[HSE06] monoclinic KRbCd2Sb2Cl12 [C2, No. 5]: calculated lowest direct bandgap = 4.365 eV
[EV93] HfSiC2 [R3m]: calculated lowest direct bandgap = 1.120 eV
[LDA] orthorhombic SbNO2F6 [Cmmm, No. 65], P = 4 GPa: calculated lowest direct bandgap = 3.816 eV
[rev-vdW-DF2] triclinic Sc2Si4O11 [P-1, No. 2], uniaxial strain ε = -1.6% along [100]: calculated lowest direct bandgap = 4.084 eV
[GAM] rhombohedral CaTl2MoWO8 [R3m, No. 160]: calculated lowest direct bandgap = 3.544 eV
[DD-r2SCANH] orthorhombic MgScNO [Pbcm, No. 57], P = 1.5 GPa: calculated lowest direct bandgap = 3.363 eV
[M06-SX] monoclinic HfZrSi4C6 [Cm, No. 8], under biaxial strain of +2% in the (001) plane: calculated lowest direct bandgap = 1.372 eV
[GW (G0W0 from PBEsol)] Na3AsS4 [I-42m], on the lattice of Ag3AsS4: calculated lowest direct bandgap = 4.421 eV